Calculated properties

Q: What does PBEsol give for WTaGeSi3 (Amm2)?
A: The softest optical mode frequency at q = 0 (negative if unstable) is 129.6 cm-1, the λ_ep is 0.219 and the electronic mean free path ℓ at room temperature is 13.83 nm.

Task: estimate the PET-OMat-S (machine-learned potential) result for CuPt (P4/nmm).
Answer: softest optical mode frequency at q = 0 (negative if unstable) 84.58 cm-1

Q: What does BEEF-vdW give for ordered Sr₀.₂₅Ca₀.₇₅S (P4/mmm) (uniaxially strained by -1.5% along [110])?
A: The softest optical mode frequency at q = 0 (negative if unstable) is 72.80 cm-1.

Task: estimate the HISS result for TiS₂ (P4₂/mnm).
Answer: softest optical mode frequency at q = 0 (negative if unstable) 48.72 cm-1

Q: What does PET-OMAD-S (machine-learned potential) give for CaPN (P2₁/m) (constrained to the CaAsN lattice)?
A: The softest optical mode frequency at q = 0 (negative if unstable) is 122.3 cm-1.

Q: What does PBEsol give for LiIn₄F₅ (I4/m)?
A: The softest optical mode frequency at q = 0 (negative if unstable) is 25.26 cm-1.

Q: What does rVV10 give for TaReS3Se (P3m1)?
A: The softest optical mode frequency at q = 0 (negative if unstable) is 21.16 cm-1.

Task: estimate the r2SCAN result for Hg₆S₃Se₂Te (R3m).
Answer: softest optical mode frequency at q = 0 (negative if unstable) 11.85 cm-1

Q: What does r2SCAN give for α-BiFeO₃ (-1% isotropic strain within the (101̄0) plane)?
A: The softest optical mode frequency at q = 0 (negative if unstable) is 79.90 cm-1.

Q: What does PBEsol give for Pd₂In₃ (P3̄m1) (uniaxially strained by +2% along [112̄0])?
A: The softest optical mode frequency at q = 0 (negative if unstable) is 89.00 cm-1.

Task: estimate the HSE06 result for MgAgAl₄ (C2/m) (+1.6% isotropic strain within the (001) plane).
Answer: softest optical mode frequency at q = 0 (negative if unstable) 70.42 cm-1

Task: estimate the AM05 result for ZnHfN2 (I-42d).
Answer: softest optical mode frequency at q = 0 (negative if unstable) 131.5 cm-1

Q: What does SevenNet-0+D3(BJ) (machine-learned potential) give for ZnIn₂ZrN₄ (I4̄)?
A: The softest optical mode frequency at q = 0 (negative if unstable) is 116.3 cm-1.

Task: estimate the PBEsol result for ordered PbS₀.₂₅Se₀.₇₅ (R3̄m).
Answer: softest optical mode frequency at q = 0 (negative if unstable) 38.70 cm-1, average lattice thermal conductivity at room temperature 1.506 W/(m·K), κ_ph(300 K) perpendicular to the c axis 1.436 W/(m·K), c-axis lattice thermal conductivity at room temperature 1.645 W/(m·K) and orientation-averaged phonon thermal conductivity at room temperature for isotopically pure material 1.510 W/(m·K)

Q: What does PBEsol give for TiMoSi₂C₄ (P3m1) (pressure: 4 GPa)?
A: The softest optical mode frequency at q = 0 (negative if unstable) is 85.66 cm-1.

Q: What does PET-OMat-S (machine-learned potential) give for IrNi₄ (I4/m)?
A: The softest optical mode frequency at q = 0 (negative if unstable) is 164.0 cm-1.